compound & space group & experiment & method & remark & result \\
\hline
hexagonal Ir3SmB2 & P6/mmm & - & r²SCAN & 4f moments left out & magnetic moment 0.0 μB per atom \\
wurtzite ZnO & P6_3mc & electron mass 0.24 m_e (wurtzite), hole mass 0.59 m_e (overall value) & r²SCAN & - & density-of-states mass of the electrons 0.20 mₑ; electron mass in the lightest direction 0.20 mₑ; electron mass in the heaviest direction 0.21 mₑ; electrons' distance to the next band at their edge 4.65 eV; density-of-states mass of the holes 2.95 mₑ; hole mass in the lightest direction 1.63 mₑ \\
monoclinic Sn2Cs2O3 & C2/c & - & r²SCAN+rVV10 & - & formation energy -1.6 eV per atom \\
orthorhombic AgCa3Na2Sb3 & Amm2 & - & r²SCAN & - & electron effective mass 0.37 electron masses \\
monoclinic W4Sr7O19 & C2/c & - & r²SCAN & - & electronic permittivity 4.20; lowest optical vibration at Γ 53 cm⁻¹; highest vibration at Γ, with the longitudinal shift 880 cm⁻¹; mean frequency of the polar vibrations 119 cm⁻¹ \\
hexagonal Rh6LiSiP3 & P-6m2 & - & PBEsol with the coupling to phonons & - & Sommerfeld coefficient γ 14.37 mJ/(mol K²) \\
monoclinic NaAsS2 & C2/c & - & r²SCAN+rVV10 & - & formation energy -0.7 eV per atom \\
AgTl2 & I4/mcm & - & r²SCAN & - & volume 25 Å³ per atom \\